Computed values

β-trisilicon tetranitride in P6_3/m, B-C pair (B_Si–C_N), charge +1, C1 symmetry, atom: the defect's B, with 3 N as neighbours by DFT-r2SCAN → highest single-atom vibrational wavenumber with all other atoms frozen 958 cm⁻¹, second-highest vibrational wavenumber from the single-atom partial Hessian (all other atoms frozen) 929 cm⁻¹, lowest principal Einstein frequency of the atom with the rest of the lattice held fixed 564 cm⁻¹
monoclinic HfO2 in P21/c, C on O's site next to interstitial Cu, charge 0, at a 4-fold site of O, C1 symmetry, atom: the defect's C, with 1 Cu, 4 Hf and 4 O as neighbours by DFT-r2SCAN → highest single-atom vibrational wavenumber with all other atoms frozen 776 cm⁻¹, second-highest vibrational wavenumber from the single-atom partial Hessian (all other atoms frozen) 657 cm⁻¹, lowest principal Einstein frequency of the atom with the rest of the lattice held fixed 522 cm⁻¹
diamond cubic elemental silicon in Fd-3m, substitutional N dopant, charge 0, C3v symmetry, atom: the defect's N, with 3 Si as neighbours by DFT-r2SCAN → highest single-atom vibrational wavenumber with all other atoms frozen 597 cm⁻¹, second-highest vibrational wavenumber from the single-atom partial Hessian (all other atoms frozen) 591 cm⁻¹, lowest principal Einstein frequency of the atom with the rest of the lattice held fixed 311 cm⁻¹